First-principles data

GaAl₄BAs₆ (Cm, #8) by DFT-PBEsol -> compression modulus 77 GPa
CaIrAl4Si2 (P4/mmm) by DFT-HSE06 -> compression modulus 102 GPa
SrCu₂Te₂ (I4/mmm, #139) by HSE12s+SOC (remark: doubtful: the cell is unstable against strain in DFT) -> compression modulus 47 GPa
HfPtPdAu (I4̄m2, #119) by DFT-HSE06 -> compression modulus 201 GPa
CsAuCuTe₂ (Cmme, #67) by MACE-MPA-0 (machine-learned potential) -> compression modulus 14 GPa
CdY4Se7 (Cm) by PET-OMat-S (machine-learned potential) -> compression modulus 60 GPa
ZnCd₃Al₄As₄O₄ (P1, #1) by DFT-PBEsol -> compression modulus 77 GPa
LiSiNO (R3m) by DFT-PBEsol -> compression modulus 124 GPa
Hf₃ZrAu₄Al₄ (Imm2, #44) by DFT-PBEsol (remark: doubtful: it relaxed to a cell whose proportions differ from the given one's by over 8%) -> compression modulus 142 GPa
InAlPSb (P4̄m2, #115) by SG4 -> compression modulus 61 GPa
CsYTe2 (R3m) by PET-OMat-S (machine-learned potential) -> compression modulus 26 GPa
Pt5Zn (P4/mmm) by PET-OMat-S (machine-learned potential) -> compression modulus 218 GPa
TiTa2Nb2 (C2/m) by DFT-PBEsol -> compression modulus 177 GPa
In₂Ga₃P₃As₂ (R3m, #160) by DFT-PBEsol -> compression modulus 69 GPa
Ag₃Cu₂ (C2/m, #12) by EAM (force field) -> compression modulus 118 GPa
NaAuSe₂ (C2/m, #12) by PET-OMAD-S (machine-learned potential) -> compression modulus 29 GPa
CaZr2Pd2 (I4/mmm) by PET-OMAD-S (machine-learned potential) -> compression modulus 92 GPa
cubic NiP2 (Pa-3) by DFT-r2SCAN -> compression modulus 156 GPa
Ti₂SiC (R3m, #160) by PET-OMat-S (machine-learned potential) -> compression modulus 163 GPa
SrYSi4 (I-4m2) by optB88-vdW -> compression modulus 67 GPa
Pd₃Al (P6₃/mmc, #194) by EAM (force field) -> compression modulus 146 GPa
Be₂CdZn₃Se₆ (P3m1, #156) by PET-OMat-S (machine-learned potential) -> compression modulus 58 GPa
B33 ZrNi (Cmcm) by DFT-PBEsol -> compression modulus 150 GPa
La₃Al₄Ge₂ (P6̄2m, #189) by SevenNet-l3i5 (machine-learned potential) -> compression modulus 61 GPa